Calculated properties

formula & space group & system & functional & remark & result \\
\hline
gas-phase ion-pair formation e⁻ + ZrCl3(hmds) → ZrCl2(hmds)⁺ (rearranged) + Cl⁻ + e⁻ & - & hmds: bis(trimethylsilyl)amido & B2GP-PLYP-D3(BJ)//ωB97X-D3(BJ) & not checked against measurements & 0 K thermochemical limit for the reaction 7.08 eV \\
alpha-quartz GeO$_2$ & P3$_1$21 & nearest-neighbor Hf$_{Ge}$–P$_{Ge}$ pair, charge +1, C1 symmetry, local vibrational mode: the highest of 9, mainly a stretch of O-P & RPBE at r2SCAN's lattice & its lab check passed, but had no case like this & harm. freq. 1078 1/cm \\
[Hf(C$_4$H$_4$O$_5$)(H$_2$O)$_5$]²⁺(aq) & - & dodecahedral, singlet, ligand bound by 1 alcohol O and 2 carboxyl O, protonated at carboxyl O; ligand, in any protonation state: L-malate & B3LYP-D4/C-PCM with no outer waters & - & highest harmonic frequency 3821 1/cm \\
atomic I on Si-terminated Mo$_3$Si(110) with 11.8 Si per nm² preadsorbed & - & in-plane cell area 1.35 nm² & rev-vdW-DF2 & the surface itself rearranges & closest I(ads)–Si(surf) contact 2.50 Å \\
glassy InGaZnO$_4$ & - & reaction Ga-O + NH3 → Ga-NH2 + H-O of one molecule with one Ga-O bond, one site chosen for a low-lying TS, bond length 1.91 Å, attacked Ga neighbors: 5 O, leaving O neighbors: 2 Ga + 1 In, angles to the bond: 104°, 105° & rev-vdW-DF2 on r2SCAN+rVV10 geometries & not checked against measurements; a learned potential made the glass; other bonds change too; the search is unsure in glasses with a metal & pre-reactive complex energy relative to the separated reactants (free molecule and empty glass) -0.61 eV \\
amorphous oxide of In and Zn in the atomic ratio 1:3 & - & O atom (bonded to 2 In and 2 Zn; 3.19 Å from the defect) at an O vacancy (charge +2; the missing O was bonded to 4 Zn; nearest metals Zn at 1.8 Å, Zn at 1.9 Å, Zn at 2.0 Å, Zn at 2.1 Å and Zn at 3.0 Å) & DFT-r2SCAN & not checked against measurements; a learned potential made the glass; without the cell's charged background, about 0.2 eV higher per unit of positive charge; with the core hole its sign may differ & O 1s BE shift (initial state only) vs. mean O BE of the defect-free film 0.41 eV; initial-state O 1s core-level binding energy shift relative to the same atom in the defect-free structure 0.16 eV \\
a bilayer of GaSe-type Ga2SSe (S-Ga-Ga-Se from the bottom) on HfS2 in AbC CbbC stacking & - & sites lettered from the bottom, anions in capitals, strained to a common lattice & r2SCAN+rVV10 & not checked against measurements & energy relative to AbC AccA stacking 68.93 meV per unit cell; interlayer gap Δz between the interfacial atomic planes 3.701 Å; electrostatic potential jump from the vacuum below to the vacuum above 313.8 mV \\
amorphous SiO$_2$ after drying, with 1.4 free OH/nm² and exposed, strained Si centers & - & C atom (bonded to 3 H and Hf) of intact adsorbed HfCp2Me2, at a coverage of 0.69/nm² & r2SCAN on r2SCAN+rVV10 geometries & one small patch, and a learned potential made the glass; the surface is metastable, as it has a lower form; partly dissociated, with a bond stretched by over 18%; at best metastable, as a reacted form is lower & net Bader charge of the carbon atom in the ground state -0.51 e; Bader charge on core-ionised C, counting the hole's positive charge -1.23 e; adsorbate Bader electron gain in the core-hole state (overstates charge transfer) 0.08 \\
an N vacancy with added 2 H near the interface of Si3N4 on the polar faces of Al0.25Ga0.75N & - & 1.4 Å into the Al0.25Ga0.75N from interface 1, the metal face, (0001), of Al0.25Ga0.75N against Si3N4 & DFT-r2SCAN & one site in one model; the passivant doesn't stay bonded at the defect; its depth differs with its charge; not checked against measurements & E$_b$ relative to 2 free H atoms (positive if bound), at fixed charge q = +3 7.31 eV; E$_b$ relative to 2 free H atoms (positive if bound), at fixed charge q = +2 5.72 eV; binding energy w.r.t. 2 gas-phase H atoms (positive when bound), Fermi level at the valence band edge of Al$_{0.25}$Ga$_{0.75}$N 7.31 eV; E$_{bind}$ (positive = bound) referenced to 2 H atoms in vacuum, E$_F$ = (E$_{VBM}$ + E$_{CBM}$)/2 of Al$_{0.25}$Ga$_{0.75}$N 4.58 eV \\
reaction TiCpCl3* → TiCpCl2* + Cl* on Al-terminated Al3Ti(110) precovered with 7.1 CH3 per nm² & - & in-plane cell area 1.4 nm² & harmonic transition-state theory on optB88-vdW//rev-vdW-DF2 & the same calculation in rev-vdW-DF2 missed its lab check on clean surfaces' barriers; the layer has a lower arrangement that the search missed; the saddle has no imaginary mode on a rigid slab; the program warned about an electronic state; the search may have missed a lower arrangement of the layer; the layer is metastable; may be too fast, as any rise to the separated fragments isn't counted & log10(reaction probability per collision from the gas) at 300 °C, site blocking by the layer ignored -7.9 \\
clean rutile TiO$_2$(110) & - & surface O atom (bonded to H and 2 Ti; level with the adsorbate-free surface's top heavy atom) beside reacted acetylacetone (enol) (split into C5H7O2 (on Ti) and H (on O)), at a coverage of 0.87/nm² & HSE06 ΔSCF on r2SCAN+rVV10 geometries & other products may be lower & O 1s BE (vs. E$_{vac}$ of the adsorbate-free surface, one-point calibration to experiment) 537.37 eV; ΔE$_B$(O 1s) relative to the substrate line 1.23 eV \\
Zr-doped layered hexagonal AlN with charge-compensating cation vacancies (Zr on 6.25%, vacancies on 2.08% of cation sites), layers held flat & - & epitaxial constraint: wurtzite-phase (0001), biaxial strain -2%, single quasirandom configuration, Al$_{44}$Zr$_3$N$_{48}$ & DFT-r2SCAN & not checked against measurements & a-axis lattice constant 3.089 Å; unit-cell edge c 4.594 Å \\
wurtzite Al0.75Sc0.25N with Hf on 6.25% of the cation sites and compensating vacancies on 2.08% of the cation sites & - & (0001) film at +2% biaxial strain, one quasi-random Al32Sc12Hf3N48 cell, lowest unconstrained path found for polarization reversal in 48 formula units & DFT-r2SCAN & not checked against measurements & polarization switching barrier 38.0 meV per formula unit \\
3C-SiC (F-43m) with V on 6.25% of the Si sites (3.0×10²¹ cm⁻³) & - & periodic array of neutral dopants, at the undoped r2SCAN lattice, site symmetry -42m, no spin-orbit coupling & TASK on r2SCAN geometries & not checked against measurements; another form is close in energy, and other methods may prefer it & shift of the lowest majority-spin component of the split CBM relative to the undoped CBM -0.041 eV; spectral weight of the lowest sublevel of the split conduction band edge (majority spin) 80 %; majority-spin energy shift due to doping of the second-lowest-lying level of the split conduction band bottom 1.995 eV; majority-spin spectral weight of the second-lowest split conduction-band-edge level 8 % \\
the aqueous cleavage of the Si-O bond of Si(CH3)(OH)2-OH (a cluster model of a low-k organosilicate) by water & - & 3 further explicit waters, in pure water, associative path & r2SCAN-D4/SMD//B3LYP-D4 & this method missed its lab check; in ωB97M-V/SMD it lies below a neighboring minimum, so is no barrier from that side & Gibbs energy change at 25 °C on going from the separated reactants to transition state 1 (Si-O formation accompanied by 2 H transfers) 94.2 kJ mol⁻¹; Gibbs free energy ΔG at 25 °C of the second transition state, involving cleavage of the Si–O bond and 2 hydrogen transfers, referenced to infinitely separated reactants 94.1 kJ mol⁻¹ \\
wurtzite GaN & - & nearest-neighbor Ge$_{Ga}$–Mn$_{Ga}$ pair, lowest-energy structure taken separately for each charge & DFT-HSE06 & not checked against measurements & formation energy change ΔE$_{form}$ at the VBM for defect charge +1 and a -1.5% hydrostatic change in cell volume 8 meV; formation energy change ΔE$_{form}$ at the VBM for defect charge +1 and a +1.5% hydrostatic change in cell volume -8 meV; ΔE$_{form}$ (+2% biaxial strain, (001) plane, q = +1, E$_F$ at VBM) -72 meV; formation enthalpy change of the defect in charge state +1 with uniaxial loading along [100] to -1% strain, preferred orientation, Fermi energy at the valence-band edge 60 meV; formation enthalpy change of the defect in charge state +1 with uniaxial loading along [100] to +1% strain, preferred orientation, Fermi energy at the valence-band edge -8 meV \\
amorphous indium gallium zinc oxide with an atomic ratio of In:Ga:Zn = 5:1:6 & - & Zn atom (bonded to 5 O; 3.90 Å from the defect) at an O vacancy (charge 0; the missing O was bonded to 2 In and 2 Zn; nearest metals In at 1.6 Å, In at 1.9 Å, Zn at 2.3 Å, Zn at 2.7 Å and Zn at 2.9 Å) & LAK on r2SCAN geometries & such values missed their lab check; a learned potential made the glass; the sign means little, as η is near 1 & ⁶⁷Zn quadrupole coupling C_Q (eQV_zz/h) -14.1 MHz \\
H-passivated Ge(001)-(2×1) & - & reaction SiH2Cl2(g) + H* → SiH2Cl* + HCl(g) (exchange with a surface group; the molecule's Si atom gives one of its own H atoms to the leaving group, and takes the surface's) at a surface Sn atom next to Ge, A = 2.56 nm² per surface cell & RPBE//r2SCAN+rVV10 & not checked against measurements & activation energy with respect to the adsorbed reactant 1.61 eV; transition state energy with respect to the isolated reactants 1.86 eV; reverse barrier relative to an intermediate state 1.44 eV; energetic span δE, max(E$_j$ − E$_i$) with state j after state i, desorption included 1.86 eV \\
aqueous Si–O bond cleavage by H2O, assisted by H$_3$PO$_4$, in the low-k organosilicate model cluster Si(CH$_3$)(OH)$_2$-OH & - & explicit solvation by 3 further H2O, 1 mol dm⁻³ etchant, by an associative mechanism & r2SCAN-D4/SMD//B3LYP-D4 & this method missed its lab check & ΔG(separated reactants → reactant complex) at 25 °C 9.8 kJ mol⁻¹; G(adduct intermediate) − G(separated reactants) at 25 °C 73.7 kJ mol⁻¹; Gibbs free energy ΔG at 25 °C of the second transition state, involving cleavage of the Si–O bond and 2 hydrogen transfers, referenced to infinitely separated reactants 71.4 kJ mol⁻¹; Gibbs energy ΔG of the post-reactive complex relative to the reactants at infinite separation (25 °C) 10.4 kJ mol⁻¹ \\
reaction H$_2$O$_2$ + Al(OH)$_2$(AsH$_2$)(H$_2$O) → H$_2$O + Al(OH)$_2$(OAsH$_2$)(H$_2$O) in aqueous solution & - & in pure water, 1 M undissociated molecules, continuum solvation only & r2SCAN-D4/SMD//B3LYP-D4 & checked against only a few measurements & ΔG$_{rxn}$ at 25 °C -382.8 kJ mol⁻¹ \\
monoclinic ZrO2 & P21/c & Se on O's site, charge -1, spin 1/2, on the O site with 3 Zr at a mean 2.09 Å, about C1 symmetry, nucleus: Se with 4 Zr at 2.48 to 2.96 Å and 3 O at 2.68 to 2.79 Å, part of the defect, 2.49 Å from the atom with the most spin & PBEsol on HSE06 geometries & - & net unpaired spin inside the atomic Voronoi polyhedron 0.010 electrons \\
oxidative attack of H$_2$O$_2$ on the Ge–Si bond of the GeH$_2$F–SiH$_3$ cluster model of SiGe in water & - & stepwise oxidative pathway, 1 M etchant, 3 added explicit waters & ωB97M-V/C-PCM//B3LYP-D4 & this method missed its lab check; ωB97M-V's barriers for Ge and SiGe are far above those from measured etch rates & ΔG‡(25 °C, largest rise from reactants or any earlier minimum) 111.5 kJ mol⁻¹; base-10 logarithm of the per-bond Eyring rate in s⁻¹ at 25 °C and an etchant concentration of 1 mol L⁻¹ -6.7 \\
HfF$_4$ (100) & - & ligand transfer F* + Ga(CH3)3 → CH3* + GaF(CH3)2, which hands CH3 to a top Hf atom (originally bonded to 6 F), surface area of 1.52 nm² per cell & r2SCAN+rVV10 & - & zero-point correction to the activation barrier from the adsorbed state -0.02 eV; ΔZPE‡ (separated reactants → TS) 0.07 eV; ZPE correction to E$_{ads}$ before reaction 0.09 eV; ΔZPE of reaction (separated reactants → separated products) -0.02 eV \\
one bromine atom incorporated substitutionally on the silicon sublattice of TiSi$_2$ (C54 phase) 2.8 Å below the Si/Ti-terminated (131) surface & - & cell edges a₀ < b₀ < c₀ & rev-vdW-DF2 & - & height h of Br above the top atoms of the bare surface -2.76 Å; off-centre displacement of the bromine atom 0.07 Å; minimum Br–Ti interatomic distance 2.55 Å; minimum Br–Si interatomic distance 2.74 Å; Bader charge on Br -0.73 e; maximum host-atom displacement 0.46 Å \\
hexagonal La2O3 & P-3m1 & Ge on La's site, charge 0, spin 1/2, about C3v symmetry, nucleus: La with 7 O at 2.38 to 2.76 Å, 5.22 Å from the atom with the most spin, mean of 3 alike & DFT-HSE06 & this charge is never the stable one; the isotropic part lacks core polarization & ¹³⁹La isotropic hyperfine coupling constant 8.26 MHz; lanthanum-139 axial hyperfine parameter b (with A∥ = a + 2b) 0.17 MHz \\
cubic Y$_2$O$_3$ & Ia$\bar{3}$ & Hf$_{Y}$ defect, Y site with O coordination number 6 and average bond distance 2.28 Å, supercell moment 1 μB for charge 0, 0 μB for charge -1, metastable atomic arrangement for charge -1 & DFT-HSE06 & a lower electronic state was found; such energies were too low in their lab check & vertical absorption energy for exciting an electron from the defect at charge -1 to the conduction band 0.97 eV \\
Mo & Im-3m & free-standing 0.46 nm thick (111) film, 5 atomic layers, 300 K, current along [1-21] & PBEsol + non-self-consistent spin-orbit coupling on rescaled r2SCAN geometries & not checked against measurements; very sensitive to the Fermi level & width-normalised Sharvin conductance G$_{Sh}$/W 1.54 G₀/nm; ballistic conductance per unit cross-sectional area 0.264 ×10¹⁵ S/m²; ballistic conductance per area normalized to the bulk value 0.209; electrical conductivity normalized to the bulk value for the same constant relaxation time 0.0703 \\
amorphous indium gallium zinc oxide with an atomic ratio of In:Ga:Zn = 1:3:6 & - & Zn atom (bonded to 3 O; 3.12 Å from the defect) at interstitial H (charge +1; as a hydroxyl; nearest metals Ga at 2.5 Å, Zn at 2.6 Å, In at 3.0 Å, Zn at 3.0 Å and Zn at 3.1 Å) & DFT-r2SCAN & not checked against measurements; a learned potential made the glass; without the cell's charged background, about 0.2 eV higher per unit of positive charge; with the core hole its sign may differ & Zn 1s BE shift (initial state only) vs. mean Zn BE of the defect-free film 0.75 eV; initial-state Zn 1s core-level binding energy shift relative to the same atom in the defect-free structure 0.08 eV \\
polar orthorhombic (Pca21) ZrO2 with Y on 12.5% of the cation sites and compensating vacancies on 3.12% of the O sites & - & (001) film at -2% biaxial strain, one quasi-random Zr28Y4O62 cell, single domain, axis 1 the long one and 3 along the polarization as counted from fluorite & DFT-PBEsol & not checked against measurements; a more distorted form of the stress-free polar phase is lower; linear only in small strains & 31 component of the piezoelectric stress tensor e 3.65 C/m2; 32 component of the piezoelectric stress tensor e -1.96 C/m2; 15 component of the piezoelectric stress tensor e 0.29 C/m2; 24 component of the piezoelectric stress tensor e 1.12 C/m2 \\
β-Si3N4(0001) with 6.0 NH2 and 6.0 NH per nm² & - & reaction N-H* + Sn(iPr)(NMe2)3 → N-Sn(iPr)(NMe2)2* + HNMe2 (first ligand exchange), 1.50 nm² cell & r2SCAN+rVV10 & - & energy of the slab's highest occupied state with respect to vacuum prior to reaction -4.24 eV; lowest unoccupied eigenvalue of the slab prior to the step (E$_{vac}$ = 0) -0.54 eV; Δμ$_z$ per cell at the TS relative to the surface before reaction (z along the outward normal) -0.25 e Å; net charge on the reacting H atom from Hirshfeld population analysis of the transition state 0.06 e \\
gas-phase abstraction Ti(CH3CH(CH3)O)4 + H → Ti(CH3CH(CH3)O)3(CH3C(CH3)O) + H2 & - & - & transition-state theory with Eckart tunneling on PW6B95-D3(BJ)//ωB97X-D3(BJ) & not checked against measurements & log₁₀[k$_∞$(100 °C)/(cm³ molec⁻¹ s⁻¹)] -11.0; log₁₀[k$_∞$(200 °C)/(cm³ molec⁻¹ s⁻¹)] -10.9; log₁₀[k$_∞$(300 °C)/(cm³ molec⁻¹ s⁻¹)] -10.8; log₁₀[k$_∞$(400 °C)/(cm³ molec⁻¹ s⁻¹)] -10.7 \\
gaseous TiCl3(O2CH) & - & name: trichloro(formato)titanium & binary-encounter-Bethe (BEB) theory on G0W0 levels//ωB97X-D3(BJ) & not checked against measurements & electron-impact total ionization cross section (TICS) at 100 eV 17.7 Å²; electron-impact total ionization cross section (TICS) at 200 eV 14.3 Å²; electron-impact total ionization cross section (TICS) at 500 eV 8.54 Å²; electron-impact total ionization cross section (TICS) at 1000 eV 5.21 Å² \\